DFT results

* Ba4PdP2 (I-42d), Ir-for-Pd substitution (IrPd), 1 in 4: DFT-r2SCAN (remark: doubtful) net spin moment of the cell 0.497 μB, largest spin moment on one atom 0.048 μB
* Sc6In2N (Fm-3m), neutral H at an interstitial site (H_i), 36-atom cell: DFT-r2SCAN density of states within about 0.4 eV of the Fermi level 0.892 states/eV per atom
* L21 HfAu2In, Sn-for-In substitution (SnIn), 1 in 8: DFT-r2SCAN (remark: doubtful) substitution energy 0.83 eV
* SrNi2Si (Pmmn), neutral Si-on-Ni antisite, 32-atom cell, from the pure elements: DFT-PBEsol formation energy 0.20 eV
* ScSbSe2Te (Cm), 2D sheet, 1 layer: N12 (remark: doubtful) electron affinity 3.61 eV
* Ca2Pt2Cd(0 1 0) (Immm), 8.7 Å film: DFT-PBEsol surface energy 1.17 J/m2
* Zr2Ru3PdSi3 (Amm2): r²SCAN+D3(BJ) formation energy -0.83 eV/atom
* Ti2SiAsTe2 (P-4m2), 2D sheet, 3 layers: r²SCAN+D3(BJ) mean distance to the nearest neighbour 2.680 Å, height between the outermost atoms 25.96 Å, mean spacing of the layers 9.693 Å
* β-TiCu3(1 0 0), 8.5 Å film: DFT-r2SCAN calculated band gap 0.00 eV
* altaite (lead telluride), Ir-for-Pb substitution (IrPb), 1 in 16: DFT-PBEsol calculated gap between filled and empty levels 0.000 eV
* CaRh2GaSi (I4mm): DFT-PBEsol calculated band gap 0.00 eV
* AgNCO (R-3), neutral C vacancy (VC), 24-atom cell: DFT-r2SCAN calculated widest gap near the Fermi level 1.563 eV, calculated gap between filled and empty levels 1.563 eV
* Li2MgGeS4 (I-4), Al-for-Ge substitution (AlGe), 1 in 5: DFT-r2SCAN calculated widest gap near the Fermi level 3.336 eV, calculated gap between filled and empty levels 0.000 eV
* TaPtCuZn (F-43m), Fe-for-Pt substitution (FePt), 1 in 8: PET-OMat-S (machine-learned potential) substitution energy 1.40 eV
* TiMnCu4Ga2 (P4/mmm), W substituting for Ti, 1 in 4: PBEsol+DMFT largest lasting moment of a d shell in the paramagnet 3.448 μB, largest instantaneous moment of a d shell 3.594 μB
* PdNiSn(10-10) (P-62m), 6.1 Å film: DFT-PBEsol density of states within about 0.2 eV of the Fermi level 0.461 states/eV per atom
* CaScCu2Ga2 (P-3m1), neutral Ga-on-Sc antisite (GaSc), 36-atom cell, from the pure elements: DFT-PBEsol formation energy 1.49 eV
* Au3Cu7 (P-1), neutral Cu-on-Au antisite (CuAu) (next to 2 Au and 10 Cu), 30-atom cell: HLE17 density of states within about 0.4 eV of the Fermi level 0.242 states/eV per atom
* Mo3Co3Al2 (R32), Zn-for-Al substitution (ZnAl), 1 in 8: DFT-r2SCAN density of states within about 0.4 eV of the Fermi level 0.846 states/eV per atom
* MgB2, (10-11) film, about 11 Å thick, with Sc for the outermost Mg: DFT-r2SCAN work function 3.71 eV
* CaPt2AlSi(1 0 0) (P4/nmm), 8.3 Å film: N12 work function 3.66 eV
* La2Rh3Ge (R-3m), neutral B interstitial, 24-atom cell, from the pure elements: DFT-r2SCAN formation energy 1.80 eV
* PdPt7Te12 (Pm): PET-OMat-S (machine-learned potential) shear modulus (Hill average) 26.27 GPa, Young's modulus (Hill average) 66.71 GPa, highest zone-centre vibration of the computed cell 184.1 cm⁻¹, energy of mixing from Pt2Te3 and Pd2Te3 in the R-3m structure 6.502 meV/atom, Poisson's ratio (Hill average) 0.270, longitudinal speed of sound in a polycrystal 2.898 km/s
* GdSnO (P4/nmm): DFT-PBEsol (remark: doubtful) density of states within about 0.4 eV of the Fermi level 0.285 states/eV per atom
* Sc3VIr12 (Im-3m): DFT-r2SCAN formation energy -0.64 eV/atom
* Ni6AlTe2 (Cm), neutral Al vacancy (VAl), 36-atom cell: DFT-PBEsol density of states within about 0.4 eV of the Fermi level 0.966 states/eV per atom
* ZrW2MoN2(1 1 0) (P4mm), 4.3 Å film: optPBE-vdW calculated band gap 0.00 eV
* Zr2PdSe6(0 0 1) (C2/m), 10.1 Å film: PET-OMAD-S (machine-learned potential) surface energy 0.74 J/m2
* chalcopyrite magnesium germanium phosphide, Mn-for-Mg substitution (MnMg), 1 in 8: DFT-r2SCAN lattice constant a 5.738 Å, lattice constant c 10.62 Å, mean distance from the doped site to its 4 nearest neighbours 2.472 Å, change in volume per atom -0.604 %
* NbCoTe2 (P3m1), neutral Nb-on-Te antisite (NbTe) (4-fold site), 36-atom cell: vdW-DF2 net spin moment of the cell 1 μB, largest spin moment on one atom 0.281 μB
* K4InCl5 (I4/m): DFT-HSE06 calculated band gap 4.12 eV
* hexagonal WC (P-6m2), Zr substituting for W, 1 in 18: DFT-HSE06 substitution energy 1.40 eV